First-principles data

Compound  Symmetry  System  Functional  Remark  ²⁹Si principal hyperfine coupling constant (smallest in magnitude) [MHz]  Median-magnitude eigenvalue of A(²⁹Si) [MHz]  ²⁹Si HF tensor principal value Aii (largest in magnitude) [MHz]
4H-silicon carbide  -  complex formed by vanadium substituting for Si and the H interstitial, 4H polytype, charge +1, spin 1/2, on the quasi-cubic site of Si, about C1 symmetry, nucleus: Si with 4 C at 1.85 to 1.95 Å and 1 V at 2.62 Å, 2.62 Å from the atom with the most spin  HSE06  the isotropic part lacks core polarization  -31.5  -32.3  -35.3
diamond cubic Si  Fd-3m  Te on Si's site next to a vacancy of Si, charge 0, spin 1, about C3v symmetry, nucleus: Si with 4 Si at 2.36 Å, 3.95 Å from the atom with the most spin, mean of 3 alike  HSE06  the ground state is unsure; the isotropic part lacks core polarization  -6.85  -7.02  -11.4
zinc-blende SiGe  F-43m  P on Ge's site next to interstitial O, an ordered alloy, charge 0, spin 1/2, about Cs symmetry, nucleus: Si with 1 P at 2.31 Å and 3 Ge at 2.39 to 2.41 Å, 2.31 Å from the atom with the most spin  HSE06  this charge is never the stable one; probably depends on the cell's size; sensitive to the k-mesh; the isotropic part lacks core polarization  -27.2  -27.5  -37.6
α-quartz SiO2  P3221  B on Si's site next to Hf on Si's site, charge 0, spin 1/2, about C1 symmetry, nucleus: Si with 4 O at 1.60 to 1.65 Å, 3.02 Å from the atom with the most spin  HSE06  the isotropic part lacks core polarization  12.8  14.1  15.2
beta-silicon nitride  P63/m  (B(Si) + Hf(Si)) complex, charge 0, spin 1/2, about Cs symmetry, nucleus: Si with 4 N at 1.73 to 1.75 Å, 3.31 Å from the atom with the most spin, mean of 2 alike  HSE06  the isotropic part lacks core polarization  2.78  4.00  4.12
hafnium silicate (HfSiO4)  I41/amd  point defect Fe(Hf), charge 0, spin 3, about C1 symmetry, nucleus: Si with 4 O at 1.59 to 1.67 Å, 3.28 Å from the atom with the most spin  HSE06  the ground state is unsure; the isotropic part lacks core polarization  3.81  4.59  4.96
zirconium silicate (ZrSiO4)  I41/amd  (Al(Si) + Y(Zr)) complex, charge -1, spin 1/2, about Cs symmetry, nucleus: Si with 4 O at 1.62 to 1.63 Å, 3.51 Å from the atom with the most spin, mean of 2 alike  HSE06  the isotropic part lacks core polarization  0.62  1.57  1.65
ordered Hf0.5Zr0.5O2  Pc  (Sc(Hf) + Si(Hf)) complex, polar orthorhombic phase, Hf and Zr in alternate (001) planes, charge 0, spin 1/2, about C1 symmetry, nucleus: Si with 6 O at 1.76 to 1.88 Å, part of the defect, 1.76 Å from the atom with the most spin  HSE06  a lower, rearranged state exists; the isotropic part lacks core polarization  32.2  33.9  34.8